{"formula": "MoSe2", "sg": "P-6m2", "case": "at 2 GPa", "experiment": "MoSe2 (phase not stated): hole mass 0.75 m_e (monolayer, spin-resolved, heavier of two spin-split valence bands)", "xc": "DFT-PBEsol", "orientationally averaged effective hole mass (harmonic average) [m_0]": 1.054}
{"formula": "ZnN6", "sg": "C2", "case": "+2.4% biaxial strain in the (010) plane, other dimensions held", "xc": "DFT-PBEsol", "orientationally averaged effective hole mass (harmonic average) [m_0]": 1.973, "E(ε) − E(0) [meV per atom]": 1.090, "average in-plane stress (σxx + σyy)/2 (tensile > 0) [GPa]": 0.875}
{"formula": "SrZnGe2O6", "sg": "R-3", "xc": "DFT-PBEsol", "orientationally averaged effective hole mass (harmonic average) [m_0]": 2.158, "Hill-averaged shear modulus GH [GPa]": 53.59, "Young's modulus E in the Hill approximation [GPa]": 138.6, "elastic constant C11 [GPa]": 263.6, "elastic constant C12 [GPa]": 94.11}
{"formula": "α-PbO2-type GeO2", "sg": "Pbcn", "xc": "MS1", "remark": "doubtful", "orientationally averaged effective hole mass (harmonic average) [m_0]": 0.876}